[r2SCAN with semicore states] a-InGaZnO4 (cooling rate 270 K/ps), Ga atom (bonded to 4 O at 1.81 to 1.89 Å), defect-free, quenched sample 7 (remark: such values missed their lab check; a learned potential made the glass): C_Q (e²qQ/h) of ⁷¹Ga = 17.6 MHz